{"compound": "AgRbCsSb", "space_group": "#11", "system": "V_Sb^{×}, 32-atom cell, from the pure elements", "method": "r2SCAN", "formation enthalpy [eV]": 3.2}
{"compound": "ScIn3GaN5", "space_group": "R3m", "system": "(11-20) surface, 3.4 Å film", "method": "rMS-RPBEl", "remark": "doubtful: it includes the strain energy of another functional's geometry", "γ_surf [J m⁻²]": 1.1}
{"compound": "dipotassium ditungstate", "space_group": "#14", "method": "r2SCAN", "theoretical bandgap energy [eV]": 2.7}
{"compound": "B2 RuTi", "space_group": "#221", "system": "Nb_Ru, 1 in 16", "method": "PBEsol", "substitutional energy [eV]": 1.8}